Hf1 Pt8 (I4/mmm) was studied in MACE-MPA-0 (machine-learned potential), where its Hill shear modulus equals 71.41 GPa, its VRH-averaged elastic modulus E equals 195.0 GPa, its C11 equals 347.8 GPa, its C12 equals 172.4 GPa, its C13 equals 207.1 GPa and its C33 equals 300.3 GPa. Al2 As2 In1 Sb1 (Cm) was studied in PET-OMAD-S (machine-learned potential), where its Hill shear modulus equals 28.64 GPa, its VRH-averaged elastic modulus E equals 73.44 GPa, its νH equals 0.282, its hardness (Vickers, empirical estimate) equals 4.324 GPa, its longitudinal sound velocity vl (polycrystalline) equals 4.529 km/s and its aggregate shear-wave velocity VS equals 2.495 km/s. Nb5 Pd2 (I4/mmm) was studied in MACE-MPA-0 (machine-learned potential), where its Hill shear modulus equals 51.16 GPa, its VRH-averaged elastic modulus E equals 140.5 GPa, its C11 equals 260.7 GPa, its C12 equals 164.9 GPa, its C13 equals 135.2 GPa and its C33 equals 272.6 GPa. Na4Y2ScInS8 (C2/m) was studied in MACE-MPA-0 (machine-learned potential), where its Hill shear modulus equals 25.99 GPa, its VRH-averaged elastic modulus E equals 65.10 GPa, its νH equals 0.252, its longitudinal sound velocity vl (polycrystalline) equals 4.944 km/s, its aggregate shear-wave velocity VS equals 2.845 km/s and its elastic Debye temperature θD equals 334.8 K. Within SevenNet-0 (machine-learned potential), C2 Hf1 N2 Ta1 Zr2 (C2/m) is found to have a Hill shear modulus of 116.3 GPa, a VRH-averaged elastic modulus E of 303.0 GPa, a νH of 0.302, a longitudinal sound velocity vl (polycrystalline) of 6.353 km/s, an aggregate shear-wave velocity VS of 3.384 km/s and an elastic Debye temperature θD of 489.8 K. Ge1 Hg1 Te4 Zn2 (C2/m) was studied in PET-OMAD-S (machine-learned potential), where its Hill shear modulus equals 21.67 GPa, its VRH-averaged elastic modulus E equals 57.59 GPa, its νH equals 0.329, its longitudinal sound velocity vl (polycrystalline) equals 3.304 km/s, its aggregate shear-wave velocity VS equals 1.669 km/s and its elastic Debye temperature θD equals 192.1 K. Mg2AgAl (P63/mmc) was studied in EAM (force field), where its Hill shear modulus equals 15.17 GPa, its VRH-averaged elastic modulus E equals 41.73 GPa, its C11 equals 92.67 GPa, its C12 equals 66.68 GPa, its C13 equals 33.38 GPa and its C33 equals 69.54 GPa. Hg2 S1 Te4 Zn3 (R3m) was studied in r²SCAN, where its Hill shear modulus equals 18.04 GPa, its VRH-averaged elastic modulus E equals 48.02 GPa, its C11 equals 71.23 GPa, its C12 equals 34.76 GPa, its C13 equals 31.23 GPa and its C33 equals 90.57 GPa. Mo3 V2 (P4/mmm) was studied in SevenNet-l3i5 (machine-learned potential), where its Hill shear modulus equals 44.53 GPa, its VRH-averaged elastic modulus E equals 126.1 GPa, its C11 equals 331.0 GPa, its C12 equals 205.9 GPa, its C13 equals 214.7 GPa and its C33 equals 333.1 GPa. Within EAM (force field), Ni6 Zr7 (R-3m) is found to have a Hill shear modulus of 31.91 GPa, a VRH-averaged elastic modulus E of 88.11 GPa, a C11 of 197.6 GPa, a C12 of 93.14 GPa, a C13 of 78.77 GPa and a C33 of 210.9 GPa. D019 Ni3In was studied in MACE-MPA-0 (machine-learned potential), where its Hill shear modulus equals 56.56 GPa, its VRH-averaged elastic modulus E equals 150.8 GPa, its C11 equals 215.9 GPa, its C12 equals 122.0 GPa, its C13 equals 103.3 GPa and its C33 equals 271.4 GPa. Co3Zn4 (R-3m) was studied in SevenNet-l3i5 (machine-learned potential) (remark: doubtful: the cells may differ in a second way, such as a distortion that only some of them made, so their differences needn't come from the stated change), where its Hill shear modulus equals 32.72 GPa, its VRH-averaged elastic modulus E equals 89.97 GPa, its C11 equals 208.4 GPa, its C12 equals 121.5 GPa, its C13 equals 55.00 GPa and its C33 equals 208.2 GPa.